{"compound": "ScHf3Zr2", "space_group": "P-62m", "method": "PBEsol", "resistivity at 300 K [μΩ cm]": 39.4}